Formula  Case  Functional  Remark  Result
the aqueous oxidation of the Ge-Si bond of Ge(OH)2-Si on an edge of a ten-atom cage cut from silicon and capped with H, as on a (100) face, with Si elsewhere (a cluster model of SiGe) by H2O2  3 further explicit waters, etchant at 1 mol/L, multistep oxidation  ωB97M-V/SMD//B3LYP-D4  this method missed its lab check  electronic energy of the reactant complex relative to the isolated reactants -51.9 kJ/mol; electronic energy of TS1 (Si–O bond formation and 2 H transfers) relative to the separated reactants 20.3 kJ/mol; electronic energy of the first intermediate relative to the separated reactants (with the bond whole) -6.8 kJ/mol; electronic energy of TS2 (Ge-Si bond cleavage and H transfer) relative to the separated reactants -0.9 kJ/mol; electronic energy of the second intermediate relative to the separated reactants (with the bond broken and nothing in its place) -12.5 kJ/mol; electronic energy of the third transition state relative to the separated reactants (Ge-O forms, O-O breaks and 2 H transfers) 29.0 kJ/mol
Ge-H oxidation step for SiGe in aqueous PAA (peracetic acid) modeled with the Ge(GeH$_{3}$)(SiH$_{3}$)$_{2}$-H cluster  one-step oxidation pathway at c$_{etchant}$ = 1 M, model with 3 additional explicit H₂O  ωB97M-V/SMD//B3LYP-D4  this method missed its lab check  electronic energy of the reactant complex relative to the isolated reactants -34.9 kJ/mol; electronic energy of the product complex relative to the isolated reactants -391.3 kJ/mol
Si–O bond cleavage in SiF$_{3}$-OSi(OH)$_{3}$ (a cluster model of SiO$_{2}$) by F⁻ in aqueous solution  no extra explicit H2O, [etchant] = 1 M, associative mechanism  ωB97M-V/SMD//B3LYP-D4  this method missed its lab check; with so few waters the separated reactants lie too high, so the etchant seems too reactive  electronic energy of the reactant complex relative to the isolated reactants -70.1 kJ/mol; E$_{el}$(TS1, Si-F formation) − E$_{el}$(separated reactants) -71.4 kJ/mol; relative electronic energy of the adduct intermediate (separated reactants set to zero) -148.4 kJ/mol; electronic energy of the product complex relative to the isolated reactants 5.7 kJ/mol
Si–N bond-breaking reaction between OH⁻ and a cluster mimicking silicon nitride (SiF$_{3}$-N(SiH$_{3}$)$_{2}$) under aqueous conditions  2 additional explicit water molecules, 1 M etchant, associative mechanism  ωB97M-V/SMD//B3LYP-D4  this method missed its lab check  electronic energy of the reactant complex relative to the isolated reactants -21.3 kJ/mol; relative electronic energy of the adduct intermediate (separated reactants set to zero) -165.7 kJ/mol; electronic energy of transition state 2, where the silicon–nitrogen bond breaks and 2 hydrogen transfers occur, relative to infinitely separated reactants -69.7 kJ/mol; electronic energy of the product complex relative to the isolated reactants -181.5 kJ/mol
aqueous-phase oxidation of Ge(SiH$_{3}$)$_{2}$(OH)-SiH$_{3}$ (a model cluster for SiGe) with H$_{2}$SO$_{5}$ at the Ge-Si bond  concerted oxidation pathway, 3 extra explicit waters, 1 mol L⁻¹ pre-associated etchant  ωB97M-V/SMD//B3LYP-D4  this method missed its lab check  electronic energy of the reactant complex relative to the isolated reactants -49.4 kJ/mol; electronic energy of the transition state relative to the separated reactants (Ge-O forms, Si-O forms, Ge-Si breaks, O-O breaks and 2 H transfers) 19.9 kJ/mol; electronic energy of the product complex relative to the isolated reactants -506.5 kJ/mol
Ge-Ge bond cleavage by HF in the germanium cluster model Ge(GeH$_{3}$)(OH)F-GeH$_{3}$ in water  3 additional explicit water molecules, 1 M etchant, associative mechanism  ωB97M-V/SMD//B3LYP-D4  this method missed its lab check  electronic energy of the reactant complex relative to the isolated reactants -36.0 kJ/mol; electronic energy of TS1 (Ge–F bond formation and H transfer) relative to the separated reactants -22.3 kJ/mol; electronic energy of the first intermediate (adduct) relative to the separated reactants -23.7 kJ/mol; electronic energy of TS2 (Ge–Ge bond cleavage) relative to separated reactants 84.4 kJ/mol; ΔE$_{el}$(separated reactants → IM2, bond broken and new group on the central atom) 77.5 kJ/mol; TS3 electronic energy (H transfer, vs. free reactants) 80.2 kJ/mol
aqueous-phase Si–P bond scission in the cluster model Si(OH)$_{3}$–PH$_{2}$ of P-doped Si, etchant HF$_{2}$⁻  3 additional explicit water molecules, 1 M etchant, associative mechanism  ωB97M-V/SMD//B3LYP-D4  this method missed its lab check  electronic energy of the reactant complex relative to the isolated reactants -61.1 kJ/mol; E$_{el}$(TS1, Si-F formation) − E$_{el}$(separated reactants) -21.0 kJ/mol; electronic energy of the first intermediate (adduct) relative to the separated reactants -44.8 kJ/mol; electronic energy of TS2 (Si-P bond cleavage) relative to the separated reactants -13.7 kJ/mol; ΔE$_{el}$(separated reactants → IM2, bond broken and new group on the central atom) -36.1 kJ/mol; TS3 electronic energy (H transfer, vs. free reactants) -21.5 kJ/mol
oxidation of the Ge–Ge bond in the germanium cluster model Ge(OH)$_{2}$F–GeH$_{3}$ by HO$_{2}$⁻ in aqueous solution  multistep oxidation in 1 M etchant with 3 extra explicit solvent waters  ωB97M-V/SMD//B3LYP-D4  this method missed its lab check  electronic energy of the reactant complex relative to the isolated reactants -63.6 kJ/mol; E$_{el}$(TS1, Ge-O formation) − E$_{el}$(separated reactants) -52.1 kJ/mol; relative electronic energy of the adduct intermediate (separated reactants set to zero) -90.7 kJ/mol; electronic energy of the product complex relative to the isolated reactants -475.0 kJ/mol
aqueous Si-N scission with HF as the etching species (SiF$_{3}$-N(CH$_{3}$)$_{2}$ cluster for SiCN)  3 additional explicit water molecules, 1 M etchant, associative mechanism  ωB97M-V/SMD//B3LYP-D4  this method missed its lab check  electronic energy of the reactant complex relative to the isolated reactants -20.3 kJ/mol; electronic energy of TS1 (Si–F bond formation and H transfer) relative to the separated reactants -4.1 kJ/mol; electronic energy of the first intermediate (adduct) relative to the separated reactants -47.8 kJ/mol; second-step (2 H transfers) transition-state electronic energy relative to the reactants at infinite separation -41.3 kJ/mol; electronic energy of the second intermediate (adduct) relative to the isolated reactants -128.2 kJ/mol; E$_{elec}$ of the Si–O bond-forming transition state TS3 relative to the sum of the isolated reactant energies -116.4 kJ/mol
aqueous In-N scission with HCl as the etching species (InCl$_{2}$(H$_{2}$O)-NHIn(OH)$_{2}$(H$_{2}$O) cluster for InN)  reactants plus 3 explicit H2O, preformed etchant complex conc. 1 M, incoming group attaches to the metal first  ωB97M-V/SMD//B3LYP-D4  this method missed its lab check; includes the metal's uptake of water; the metal may hold too few waters; forms with a further bridge, which can be much lower, were left out  electronic energy of the reactant complex relative to the isolated reactants -151.0 kJ/mol; E$_{el}$(TS1, In-Cl formation) − E$_{el}$(separated reactants) -135.2 kJ/mol; ΔE$_{el}$ of the intermediate vs. separated reactants (scissile bond intact, new non-aqua ligand on the metal) -158.1 kJ/mol; electronic energy of transition state 2, where the indium–nitrogen bond breaks and 2 hydrogen transfers occur, relative to infinitely separated reactants -88.9 kJ/mol; electronic energy of the product complex relative to the isolated reactants -170.7 kJ/mol
the aqueous cleavage of the Ta-O bond of TaO(OH)2-OTaO(OH)2 (a cluster model of Ta2O5) by acid hydrolysis with H3O⁺  2 further explicit waters, etchant at 1 mol/L, hydrolysis  ωB97M-V/SMD//B3LYP-D4  this method missed its lab check; includes the metal's uptake of water; the metal may hold too few waters; forms with a further bridge, which can be much lower, were left out  electronic energy of the reactant complex relative to the isolated reactants -149.9 kJ/mol
the aqueous cleavage of the Si-N bond of SiF3-NHCH3 (a cluster model of SiCN) by water  3 further explicit waters, in pure water, associative path  ωB97M-V/SMD//B3LYP-D4  this method missed its lab check  electronic energy of the reactant complex relative to the isolated reactants -19.2 kJ/mol; E$_{el}$(TS1, Si-O formation) − E$_{el}$(separated reactants) -20.1 kJ/mol; electronic energy of the first intermediate (adduct) relative to the separated reactants -43.2 kJ/mol; electronic energy of the second intermediate (adduct) relative to the isolated reactants -46.2 kJ/mol; electronic energy change from the separate reactants to transition state 3 (2 hydrogen transfers) -40.5 kJ/mol; E$_{el}$(INT3, adduct) − E$_{el}$(separated reactants) -115.3 kJ/mol
the aqueous oxidation of the Si-B bond of SiH2(OH)-BH3⁻ (a cluster model of boron-doped silicon) by H2O2 with HF  3 further explicit waters, etchant at 1 mol/L, its parts already together, one-step oxidation  ωB97M-V/SMD//B3LYP-D4  this method missed its lab check  electronic energy of the reactant complex relative to the isolated reactants -38.1 kJ/mol; electronic energy of the product complex relative to the isolated reactants -541.0 kJ/mol
cleavage of the Si-N bond of Si(OH)$_{3}$-N(SiH$_{3}$)$_{2}$, a cluster model of Si3N4, by ethanoic acid in aqueous solution  3 additional explicit water molecules, 1 M etchant, associative mechanism  ωB97M-V/SMD//B3LYP-D4  this method missed its lab check  electronic energy of the reactant complex relative to the isolated reactants -49.0 kJ/mol; E$_{el}$(TS1, Si-O formation) − E$_{el}$(separated reactants) 18.1 kJ/mol; relative electronic energy of the adduct intermediate (separated reactants set to zero) -31.4 kJ/mol; electronic energy of TS2 (Si-N bond cleavage) relative to the separated reactants -19.6 kJ/mol; electronic energy of the product complex relative to the isolated reactants -50.7 kJ/mol
the aqueous cleavage of the Si-N bond of Si(NH2)3-NH2 (a cluster model of silicon nitride) by F⁻  6 further explicit waters, etchant at 1 mol/L, associative path  ωB97M-V/SMD//B3LYP-D4  this method missed its lab check  electronic energy of the reactant complex relative to the isolated reactants -45.4 kJ/mol; E$_{el}$(TS1, Si-F formation) − E$_{el}$(separated reactants) -21.7 kJ/mol; electronic energy of the first intermediate (adduct) relative to the separated reactants -34.4 kJ/mol; electronic energy of the second transition state (hydrogen transfer) with respect to the isolated reactants -21.5 kJ/mol; electronic energy of the second intermediate (adduct) relative to the isolated reactants -48.2 kJ/mol; relative electronic energy of TS3 (Si-N scission, separated reactants set to zero) -14.1 kJ/mol
the aqueous cleavage of the Ti-O bond of Ti(OH)3-OTi(OH)3 (a cluster model of TiO2) by OH⁻  1 further explicit water, etchant at 1 mol/L, hydrolysis  ωB97M-V/SMD//B3LYP-D4  this method missed its lab check; includes the metal's uptake of water; the metal may hold too few waters; with so few waters the separated reactants lie too high, so the etchant seems too reactive; forms with a further bridge, which can be much lower, were left out  electronic energy of the reactant complex relative to the isolated reactants -139.5 kJ/mol; ZPE-uncorrected electronic energy of the Ti–O scission saddle point relative to the separated-reactant limit -102.0 kJ/mol; electronic energy of the product complex relative to the isolated reactants -108.8 kJ/mol
aqueous In-N scission with H$_{3}$PO$_{4}$ as the etching species (InCl$_{2}$(H$_{2}$O)-NHIn(OH)$_{2}$(H$_{2}$O) cluster for InN)  with 3 extra explicit water molecules and 1 M etchant, route where the new group first attaches to the metal  ωB97M-V/SMD//B3LYP-D4  this method missed its lab check; includes the metal's uptake of water; the metal may hold too few waters; forms with a further bridge, which can be much lower, were left out  electronic energy of the reactant complex relative to the isolated reactants -148.5 kJ/mol; E$_{el}$(TS1, In-O formation) − E$_{el}$(separated reactants) -132.7 kJ/mol; electronic energy change from the separated reactants to the first intermediate (metal bearing a new group other than water, bond still intact) -168.6 kJ/mol; electronic energy of the second transition state (formation of the In–O bond) with respect to the isolated reactants -157.8 kJ/mol; IM2 electronic energy vs. isolated reactants (non-water ligand added to metal, target bond unbroken) -165.6 kJ/mol; electronic energy of the third transition state relative to the separated reactants (In-N breaks, In-O breaks and H transfer) -91.1 kJ/mol
Si–O bond cleavage in Si(OH)$_{3}$-OTi(OH)$_{3}$ (titanium silicate cluster model) by HF$_{2}$⁻ in aqueous solution  3 additional explicit water molecules, 1 M etchant, associative mechanism  ωB97M-V/SMD//B3LYP-D4  this method missed its lab check; includes the metal's uptake of water; the metal may hold too few waters; forms with a further bridge, which can be much lower, were left out  electronic energy of the reactant complex relative to the isolated reactants -100.9 kJ/mol; E$_{el}$(TS1, Si-F formation) − E$_{el}$(separated reactants) -70.3 kJ/mol; relative electronic energy of the adduct intermediate (separated reactants set to zero) -100.8 kJ/mol; electronic energy of TS2 (Si-O bond cleavage) relative to the separated reactants -65.6 kJ/mol; electronic energy of the product complex relative to the isolated reactants -84.5 kJ/mol
the aqueous cleavage of the Si-N bond of SiF3-NHSiF3 (a cluster model of silicon nitride) by water (helped by H3PO4)  3 further explicit waters, etchant at 1 mol/L, associative path  ωB97M-V/SMD//B3LYP-D4  this method missed its lab check  electronic energy of the reactant complex relative to the isolated reactants -34.9 kJ/mol; electronic energy of the first intermediate (adduct) relative to the separated reactants -63.6 kJ/mol; SCF energy of TS2 relative to the separated reactants, Si-O bond making with H transfer -45.0 kJ/mol; electronic energy of the second intermediate (adduct) relative to the isolated reactants -74.2 kJ/mol; electronic energy change from the separate reactants to transition state 3 (2 hydrogen transfers) -45.9 kJ/mol; E$_{el}$(INT3, adduct) − E$_{el}$(separated reactants) -99.6 kJ/mol
the aqueous cleavage of the In-As bond of In(OH)2(H2O)-AsH2 (a cluster model of InAs) by acid hydrolysis with H3O⁺  no further explicit waters, etchant at 1 mol/L, hydrolysis  ωB97M-V/SMD//B3LYP-D4  this method missed its lab check; includes the metal's uptake of water; the metal may hold too few waters; with so few waters the separated reactants lie too high, so the etchant seems too reactive  electronic energy of the reactant complex relative to the isolated reactants -133.3 kJ/mol; electronic energy of the first transition state relative to the separated reactants (2 H transfers) -6.3 kJ/mol; electronic energy of the intermediate relative to the separated reactants (with the bond whole and no new group other than water on the metal) -78.5 kJ/mol; electronic energy of TS2 (In-As bond cleavage) relative to the separated reactants -38.7 kJ/mol; electronic energy of the product complex relative to the isolated reactants -40.5 kJ/mol
wet-etch reaction in which aqueous OH⁻ breaks the Ge-Ge bond of germanium modeled as a Ge(GeH$_{3}$)$_{2}$F-GeH$_{3}$ cluster  3 additional explicit water molecules, 1 M etchant, associative mechanism  ωB97M-V/SMD//B3LYP-D4  this method missed its lab check  electronic energy of the reactant complex relative to the isolated reactants -36.1 kJ/mol; electronic energy of the first intermediate (adduct) relative to the separated reactants -73.1 kJ/mol; ΔE$_{el}$(separated reactants → IM2, bond broken and new group on the central atom) -12.2 kJ/mol; TS3 electronic energy (H transfer, vs. free reactants) 29.3 kJ/mol; electronic energy of the product complex relative to the isolated reactants -50.3 kJ/mol
aqueous cleavage of the Si-H bond of Si(OH)3-H by F⁻ with NH4⁺  3 additional explicit water molecules, 1 M preassociated etchant, associative pathway  ωB97M-V/SMD//B3LYP-D4  this method missed its lab check  electronic energy of the reactant complex relative to the isolated reactants -55.9 kJ/mol; E$_{el}$(TS1, Si-F formation) − E$_{el}$(separated reactants) -31.4 kJ/mol; relative electronic energy of the adduct intermediate (separated reactants set to zero) -47.6 kJ/mol; electronic energy at the second saddle point (breaking Si···H bond, transfer of H) with the separated reactants taken as zero 25.8 kJ/mol; electronic energy of the product complex relative to the isolated reactants -98.0 kJ/mol
the aqueous cleavage of the Si-O bond of Si(CH2OH)(OH)2-OSiH3 (a cluster model of a low-k film or a silane's monolayer) by HF2⁻  3 further explicit waters, etchant at 1 mol/L, associative path  ωB97M-V/SMD//B3LYP-D4  this method missed its lab check  electronic energy of the reactant complex relative to the isolated reactants -61.1 kJ/mol; E$_{el}$(TS1, Si-F formation) − E$_{el}$(separated reactants) -38.8 kJ/mol; relative electronic energy of the adduct intermediate (separated reactants set to zero) -52.7 kJ/mol; electronic energy of TS2 (Si-O bond cleavage and H transfer) relative to the separated reactants -26.3 kJ/mol; electronic energy of the product complex relative to the isolated reactants -56.3 kJ/mol
H$_{3}$O⁺-mediated Si–N hydrolysis in the SiN_x cluster model SiF$_{3}$-NHSiF$_{3}$ in aqueous acid  3 additional explicit water molecules, 1 M etchant, associative mechanism  ωB97M-V/SMD//B3LYP-D4  this method missed its lab check; probably too high, as the hydronium must stay beside the bond  electronic energy of the reactant complex relative to the isolated reactants -25.0 kJ/mol; E$_{el}$(TS1, Si-O formation) − E$_{el}$(separated reactants) -28.7 kJ/mol; electronic energy of the first intermediate (adduct) relative to the separated reactants -43.5 kJ/mol; electronic energy of the second transition state (hydrogen transfer) with respect to the isolated reactants -23.7 kJ/mol; electronic energy of the second intermediate (adduct) relative to the isolated reactants -40.6 kJ/mol; TS3 electronic energy (H transfer, vs. free reactants) -18.2 kJ/mol
wet-etch step in which HF and H$_{3}$O⁺ in water jointly break the Si-N bond of the SiCN cluster model SiF$_{3}$-N(CH$_{3}$)SiH$_{3}$  3 additional explicit water molecules, 1 M preassociated etchant, associative pathway  ωB97M-V/SMD//B3LYP-D4  this method missed its lab check  electronic energy of the reactant complex relative to the isolated reactants -22.2 kJ/mol; electronic energy of TS1 (Si–F bond formation and H transfer) relative to the separated reactants -18.4 kJ/mol; electronic energy of the first intermediate (adduct) relative to the separated reactants -54.0 kJ/mol; electronic energy of the second transition state (hydrogen transfer) with respect to the isolated reactants -52.6 kJ/mol; electronic energy of the second intermediate (adduct) relative to the isolated reactants -106.1 kJ/mol; electronic energy of the product complex relative to the isolated reactants -156.2 kJ/mol
aqueous-phase scission of the germanium–silicon bond in Ge(SiH$_{3}$)(OH)$_{2}$-SiH$_{3}$ (a molecular model for SiGe) by the OH⁻ ion  2 additional explicit water molecules, 1 M etchant, associative mechanism  ωB97M-V/SMD//B3LYP-D4  this method missed its lab check  electronic energy of the reactant complex relative to the isolated reactants -55.5 kJ/mol; electronic energy of TS1 (Ge–O bond formation and H transfer) relative to the separated reactants -31.9 kJ/mol; electronic energy of the first intermediate (adduct) relative to the separated reactants -54.1 kJ/mol; electronic energy of TS2 (Ge-Si bond cleavage) relative to the separated reactants -6.0 kJ/mol; ΔE$_{el}$(separated reactants → IM2, bond broken and new group on the central atom) -3.7 kJ/mol; TS3 electronic energy (H transfer, vs. free reactants) 19.9 kJ/mol
aqueous-phase scission of the germanium–oxygen bond in Ge(OGeH$_{3}$)$_{2}$(OH)-OGeH$_{3}$ (a molecular model for GeO$_{2}$) by the HF$_{2}$⁻ ion  3 additional explicit water molecules, 1 M etchant, associative mechanism  ωB97M-V/SMD//B3LYP-D4  this method missed its lab check  electronic energy of the reactant complex relative to the isolated reactants -55.0 kJ/mol; E$_{el}$(TS1, Ge-F formation) − E$_{el}$(separated reactants) -35.2 kJ/mol; electronic energy of the first intermediate (adduct) relative to the separated reactants -61.2 kJ/mol; electronic energy of the second intermediate (adduct) relative to the isolated reactants -65.8 kJ/mol; electronic energy of the product complex relative to the isolated reactants -84.2 kJ/mol
Hf–O bond cleavage in Hf(OH)F$_{2}$-OHf(OH)$_{3}$ (a cluster model of HfO$_{2}$) by H$_{2}$O$_{2}$ in aqueous solution with the reagent's O–O bond left intact  with 3 extra explicit water molecules and 1 M etchant, route where the new group first attaches to the metal  ωB97M-V/SMD//B3LYP-D4  this method missed its lab check; includes the metal's uptake of water; the metal may hold too few waters; forms with a further bridge, which can be much lower, were left out  electronic energy of the reactant complex relative to the isolated reactants -172.1 kJ/mol; E$_{el}$(TS1, Hf-O formation) − E$_{el}$(separated reactants) -161.2 kJ/mol; electronic energy change from the separated reactants to the first intermediate (metal bearing a new group other than water, bond still intact) -180.5 kJ/mol; electronic energy of the second transition state (hydrogen transfer) with respect to the isolated reactants -175.2 kJ/mol; IM2 electronic energy vs. isolated reactants (non-water ligand added to metal, target bond unbroken) -207.0 kJ/mol; relative electronic energy of TS3 (Hf-O scission, separated reactants set to zero) -136.6 kJ/mol